AlCMn₃ (Pm3̄m, #221) / r2SCAN / volume: 12 Å³ per atom